DFT results

Al-doped m-ZrO2 (P21/c, 12.5% cation substitution, charge-compensating vacancies at 3.12% of O sites, dopants sequentially filling neighboring cation planes normal to the polar-phase b axis), Zr28Al4O62 periodic cell, no epitaxial constraint, relaxed lattice / r2SCAN+rVV10 (remark: the monoclinic phase is strongly distorted) / effective coordination number of Al 4.5 / mean bond length of Al 1.844 Å / effective coordination number of Zr 6.4 / mean bond length of Zr 2.129 Å / effective coordination number of O 3.1 / mean bond length of O 2.084 Å
monoclinic (P21/c) ZrO2 with Al on 12.5% of the cation sites, Ge on 6.25% of the cation sites and compensating vacancies on 3.12% of the O sites, stress-free, one quasi-random Zr26Al4Ge2O62 cell / r2SCAN+rVV10 / effective coordination number of Al 5.0 / mean bond length of Al 1.886 Å / effective coordination number of Zr 6.3 / mean bond length of Zr 2.122 Å / effective coordination number of Ge 4.9 / mean bond length of Ge 1.861 Å